Calculated properties

According to r2SCAN+U, ULi$_3$O$_4$ (space group I4/mmm, No. 139) has a density of 6.41 g/cm^3 and a signed distance to the hull of all other phases (positive above) of -35 meV per atom.
At the r²SCAN level, the (001) facet of Al$_{12}$Sr (space group I4/mmm, No. 139) shows a WF of 4.0 eV.
According to r²SCAN, the (201) surface of Fe2CoB2 (space group P4/mbm) has a WF of 5.1 eV.
According to the study of adsorption in HSE06 (starting from r2SCAN's structures), the (001) facet of Cs$_2$MnCl$_4$ (dicesium manganese tetrachloride) (space group I4/mmm, No. 139) has an adsorption energy E$_{ads}$ of CO calculated with the HSE06 hybrid functional of -0.06 eV.
At the PBEsol level, Mg$_2$GeN$_2$ (space group P4$_2$/mbc, No. 135) shows a cell volume per atom of 12 Å³/atom.
According to HSE06, Sr3Al2O6 (space group P21/c) has a theoretical energy gap of 4.6 eV. When Sr3Al2O6 (Pa-3) is measured, the band gap is 6.3 eV.
At the r²SCAN level, the (111) facet of V$_2$PdO$_6$ (space group P$\bar{1}$, No. 2) shows a surface energy σ of 0.6 J/m².
According to RPBE, the (110) surface of beta-brass (CuZn) (space group Pm-3m) (remark: on (110), next to Cu and Zn) has an E$_a$(N$_2$(g) dissociative adsorption, RPBE) of 4.14 eV, a RPBE dissociative adsorption energy of N$_2$ (adjacent fragments) of 2.89 eV and a transition-state energy E$_{TS}$ for dissociative adsorption of N$_2$ with the RPBE functional of 4.141 eV.
At the r²SCAN level, PdAsTe (space group P2$_1$3, No. 198) shows a density of 7.94 g/cm^3, a signed distance to the hull of all other phases (positive above) of 33 meV per atom, a cohesive energy (E$_{coh}$) of 3.39 eV/atom and a D(E$_F$) of 0.50 per eV per atom.
According to HSE06, alpha-bismuth tetratitanate has an electron Fermi-surface complexity factor calculated with the HSE06 hybrid functional of 1.5, a smallest principal electron effective mass (HSE06) of 0.88 m_0, an effective mass m* of electrons along the axis of largest mass from the HSE06 hybrid functional of 7.35 m_0, a min[E$_{CB2}$(k) − E$_{CB1}$(k)] for k near the CBM (HSE06) of 0.00 eV, an assured electron complexity factor (HSE06) of 0.6 and an assured electron DOS mass m$_{de}$ calculated with the HSE06 hybrid functional of 1.39 m_0.
At the r2SCAN+rVV10 level, TiGeO$_4$ (space group P$\bar{4}$2$_1$m, No. 113) shows an E$_f$ of -2.6 eV/atom.
At the HSE06 level, Al$_3$O$_7$P (space group R3m, No. 160) shows a theoretical energy gap of 7.4 eV.
At the an optimally tuned hybrid (PBE-based) level, C$_2$F$_6$ (R-116) (space group C2/m, No. 12) shows a theoretical lowest direct band gap minus fundamental band gap from the optimally tuned hybrid of 0.77 eV, a tuned SR EXX fraction of 47.2 % and a quadratic spread of the Wannier function used to tune the functional of 1.03 Å².
At the r²SCAN level, ZnBeSi$_2$As$_4$ (space group I$\bar{4}$, No. 82) shows an E$_f$ of -0.3 eV/atom.
According to r2SCAN+rVV10, In$_2$CuKSe$_4$ (space group Cmcm, No. 63) has a net spin moment of 0.0 μB per atom.
According to BEEF-vdW, on RPBE's structures, the (110) facet of Co$_4$Fe$_5$ (space group I4/mmm, No. 139) has an O adsorption energy (BEEF-vdW) of -0.77 eV.
At the r²SCAN level, the (111) facet of Ru$_2$ThB$_2$ (space group Fddd, No. 70) shows a surface energy σ of 1.9 J/m².
At the r²SCAN level, Tl3TaTe4 (space group I-43m) shows a theoretical direct band gap of 1.90 eV.
At the r²SCAN level, InZn$_3$Y$_4$ (space group R$\bar{3}$m, No. 166) shows a shear modulus of elasticity of 37 GPa and a Young's modulus of 94 GPa.
At the r²SCAN level, the (11$\bar{2}$6) facet of HgBiO$_3$ (space group R$\bar{3}$c, No. 167) shows a surface energy σ of 0.4 J/m².
At the a hydrogen-like model (on r2SCAN's band mass) level, Al$_\text{Be}$ in Sn$_2$Be$_2$AsP$_3$ (space group C2, No. 5) (remark: a hydrogen-like estimate) shows a depth of the defect donor level from the conduction band edge (HSE06 hybrid functional) of 0.03 eV and a min(E$_T$ − E$_V$, E$_C$ − E$_T$) for the deepest defect level in HSE06 of 0.03 eV.
At the r2SCAN+rVV10 level, 3R-molybdenum(IV) sulfide shows a theoretical energy gap of 1.0 eV.
At the HSE06 without dispersion (on r2SCAN+D4's structures) level, SbSe (space group Cmce, No. 64) (scheme: MBD-FI, parts: layers) shows a HSE06 exfoliation energy without dispersion correction of 9.0 meV/Å^2.
According to r²SCAN, MgAg$_2$SiS$_4$ (space group I$\bar{4}$2m, No. 121) has a bulk modulus K of 64 GPa.
According to r2SCAN+rVV10, Ac$_4$GeSe$_3$ (space group I4/mmm, No. 139) has a density of 7.86 g/cm^3, a signed distance to the hull of all other phases (positive above) of -4 meV per atom, a cohesive energy (E$_{coh}$) of 5.38 eV/atom and a D(E$_F$) of 0.37 per eV per atom.
According to r2SCAN+rVV10, BiLa$_3$Se$_6$ (space group Pnnm, No. 58) has an E$_f$ of -1.9 eV/atom.
According to r²SCAN, the (11$\bar{2}$2) facet of V$_5$CAs$_3$ (space group P6$_3$/mcm, No. 193) has a surface energy σ of 1.1 J/m².
At the HSEsol level, Ga$_7$InMg$_{16}$Ag$_8$Te$_{32}$ (space group I$\bar{4}$2m, No. 121) shows a theoretical energy gap of 2.1 eV.
According to a hydrogen-like model (on r2SCAN's band mass), As$_\text{i}$ in SnHgCuAgTe$_4$ (space group I$\bar{4}$, No. 82) (remark: a hydrogen-like estimate) has an acceptor level above the VBM of 0.05 eV and an ionization energy of the deepest defect level, measured from the nearer band edge of 0.05 eV.
At the r2SCAN+rVV10 level, Ac$_2$AsTe (space group Pmmn, No. 59) shows a density of 7.76 g/cm^3, a signed distance to the hull of all other phases (positive above) of 19 meV per atom, a cohesive energy (E$_{coh}$) of 5.12 eV/atom and a D(E$_F$) of 0.33 per eV per atom.
According to r2SCAN+rVV10, HfZr2O (space group Pnna) has a cell volume per atom of 18 Å³/atom.
According to HSEsol, In$_7$La$_{24}$SbO$_{48}$ (space group Cm, No. 8) has a cell volume per atom of 16 Å³/atom.